| Formula | Symmetry | Theory | Remark | E<sub>onset</sub> (direct absorption, α = 1/μm) [eV] | Theoretical absorption onset energy minus bandgap [eV] | E<sub>onset</sub> (direct absorption, α = 10/μm) [eV] | α<sub>direct</sub> at λ = 589 nm [per μm] | Ideal solar cell efficiency for a 0.5 μm thick absorber with direct absorption only [%] |
|---|---|---|---|---|---|---|---|---|
| trigonal LuF<sub>3</sub> (lutetium fluoride) | P-3m1 | r2SCAN shifted to the HSE06 gap | - | 9.85 | 0.43 | 10.82 | 0.00 | 0.0 |
| m-lanthanum niobate | - | r2SCAN shifted to the HSE06 gap | - | 5.46 | 0.09 | 5.73 | 0.00 | 0.0 |
| Gd₃Si₂S₈Br | C2/c | r2SCAN shifted to the HSE06 gap | - | 3.55 | 0.07 | 3.85 | 0.00 | 1.1 |
| trigonal Cl<sub>9</sub>Fe<sub>2</sub>Tl<sub>3</sub> | P-3m1 | r2SCAN+U+rVV10 shifted to the HSE06 gap | - | 2.94 | 0.20 | 3.03 | 0.00 | 5.1 |
| monoclinic CaGa<sub>2</sub>O<sub>4</sub> (calcium gallate) | P2<sub>1</sub>/c | r2SCAN shifted to the HSE06 gap | - | 4.94 | 0.05 | 5.54 | 0.00 | 0.0 |
| triclinic K<sub>4</sub>O<sub>5</sub>W | P-1 | r2SCAN shifted to the HSE06 gap | - | 5.19 | 0.25 | 5.42 | 0.00 | 0.0 |
| trigonal BaF<sub>9</sub>Rb<sub>3</sub>Zn<sub>2</sub> | P-3m1 | r2SCAN shifted to the HSE06 gap | - | 7.78 | 1.10 | 8.53 | 0.00 | 0.0 |
| orthorhombic Ba<sub>5</sub>O<sub>14</sub>Sc<sub>6</sub> | Cmc2<sub>1</sub> | r2SCAN shifted to the HSE06 gap | - | 5.31 | 0.24 | 6.24 | 0.00 | 0.0 |
| RbAlF4 | Pmmn | r2SCAN shifted to the HSE06 gap | - | 9.96 | 0.38 | 10.79 | 0.00 | 0.0 |
| triclinic C<sub>28</sub>H<sub>32</sub>Cl<sub>2</sub>MnN<sub>8</sub>O<sub>2</sub> | P-1 | r2SCAN+rVV10 shifted to the HSE06 gap | - | 4.00 | 0.11 | 6.03 | 0.00 | 0.0 |
| BaCa2MgCl8 | P2/m | r2SCAN+rVV10 shifted to the HSE06 gap | - | 6.56 | 0.24 | 7.23 | 0.00 | 0.0 |
| C₅H₉ErN₂O₈ | C222₁, #20 | r2SCAN+rVV10 shifted to the HSE06 gap | 4f levels left out | 6.43 | 0.09 | 6.78 | 0.00 | 0.0 |
| TlGeSbO4 | P21/m | r2SCAN+rVV10 shifted to the HSE06 gap | - | 4.02 | 0.25 | 4.24 | 0.00 | 0.0 |
| monoclinic Cs<sub>3</sub>O<sub>6</sub>PuTl<sub>2</sub> | C2/m | r2SCAN shifted to the HSE06 gap | - | 3.16 | 0.19 | 3.41 | 0.00 | 3.1 |
| trigonal BaO<sub>8</sub>V<sub>2</sub>Zr | P-3m1 | r2SCAN shifted to the HSE06 gap | - | 4.81 | 0.25 | 4.90 | 0.00 | 0.0 |
| monoclinic BaGe<sub>3</sub>O<sub>10</sub>Y<sub>2</sub> | P2<sub>1</sub>/m | r2SCAN shifted to the HSE06 gap | - | 5.69 | 0.18 | 6.63 | 0.00 | 0.0 |